First-principles data

- Fe3Al2B2(110) (No. 65), 11.4 Å film: optB88-vdW electronic DOS in a window of about ±0.2 eV centered on the Fermi energy 0.679 states/eV per atom, spin polarization ratio near the Fermi energy -3.15 %, maximum spin magnetic moment on a single atom 1.488 μB
- Pb2RuBiO6, thin (001)-oriented layer, about 8 Å thick (on the ordered crystal's own axes): HSE (remark: not the ground state) maximum spin magnetic moment on a single atom 1.579 μB
- Ti5Co3Al2(110) (No. 123), 4.0 Å film: GGA-PBEsol electronic DOS in a window of about ±0.2 eV centered on the Fermi energy 0.939 states/eV per atom, spin polarization ratio near the Fermi energy -1.78 %, maximum spin magnetic moment on a single atom 0.728 μB
- ordered Ga0.5Al0.5As0.75Sb0.25 (No. 8), Si_Sb (site 2 of 2), 1 in 6: OFR2 calculated HOMO-LUMO gap 0.000 eV
- chalcopyrite MgSiP2 (No. 122), Ru_Mg, 1 in 10: r²SCAN total spin moment per cell 2 μB, maximum spin magnetic moment on a single atom 1.090 μB
- BaCuO2 (P4/mmm): PBEsol+DMFT max. long-lived d moment (PM state) 0.099 μB, maximum short-time (τ = 0) d-shell moment 0.675 μB
- VNi3 (Pmmn): SOGGA enthalpy of formation -0.27 eV per atom
- ZnPS3 (No. 2): HSE06+D3 (remark: doubtful) electron band mass 0.71 m0
- TiIrSi (No. 62): HSE electronic DOS in a window of about ±0.4 eV centered on the Fermi energy 0.485 states/eV per atom
- RhNi3Al4(110) (No. 123), 6.1 Å film: r²SCAN calculated electronic band gap 0.00 eV
- Sn4PtSe10 (No. 164): r2SCAN+rVV10 lattice parameter a 3.803 Å, lattice parameter c 30.24 Å
- triclinic CuWO4, Ta_W, 1 in 4: GGA-PBEsol (remark: not the ground state) substitution energy E_sub -0.98 eV
- LaBrI2(001) (No. 11), 7.5 Å film: r²SCAN E_vac − E_VBM 6.81 eV
- Cu2HgIn2S5 (No. 8): HSE (remark: doubtful: it includes the strain energy of another functional's geometry) enthalpy of formation -0.55 eV per atom
- BaCrP2O7 (P-1): PBEsol+U maximum spin magnetic moment on a single atom 3.835 μB
- AuBiO2, thin (001)-oriented layer, about 12 Å thick (on the ordered crystal's own axes), with Y for the outermost Bi: HISS E_vac − E_VBM 5.13 eV
- Tl3ClBr2 (Immm), (100) surface, 11.5 Å film: GGA-PBEsol surface energy 0.18 J/m^2
- Hf2ZrSn2S10 (Cm), sheet, 2 layers: r2SCAN+D3(BJ) E_vac − E_VBM 6.88 eV
- WCoNi2(100) (No. 139), 3.5 Å film: vdW-DF2 workfunction 4.45 eV
- CuZnTe2(11-20) (No. 156), 4.1 Å film: HSE electronic DOS in a window of about ±0.2 eV centered on the Fermi energy 0.271 states/eV per atom
- Fe3Al2(010) (No. 43), 12.3 Å film: MEAM (force field) (remark: doubtful: the cells may differ in a second way, such as a distortion that only some of them made, so their differences needn't come from the stated change) surface energy 1.89 J/m^2
- InGa3As2Sb2 (Cmm2), neutral As-on-Sb antisite, 32-atom cell, from the pure elements: LDA (remark: doubtful: it includes the strain energy of another functional's geometry) E_f -0.24 eV
- SrMg3SnN4(010) (No. 8), 6.9 Å film: HSEsol calculated direct gap Eg,dir 0.905 eV
- ordered NbMo0.75W0.25B (No. 8): TM electronic DOS in a window of about ±0.4 eV centered on the Fermi energy 0.356 states/eV per atom